Computed values

Mo2Ni3Si (P63/mmc), (0001) surface / r2SCAN / surface energy 2.9 J/m²